Calculated properties

low-density a-InGaZnO4 model with ρ = 4.75 g·cm⁻³, O atom (bonded to 1 In, 1 Ga and 1 Zn; 2.86 Å from the defect) at interstitial H (charge -1; as H on metal; nearest metals Ga at 1.6 Å, In at 2.2 Å, Zn at 3.5 Å, Zn at 3.8 Å and In at 4.0 Å); r²SCAN (remark: not checked against measurements; a learned potential made the glass; usually not the lowest form at this charge; without the cell's charged background, about 0.2 eV higher per unit of positive charge; with the core hole its sign may differ); O 1s binding energy shift without final-state effects, relative to the O average in the defect-free film 0.15 eV; initial-state oxygen 1s core-electron binding energy minus that of the same atom without the defect -0.19 eV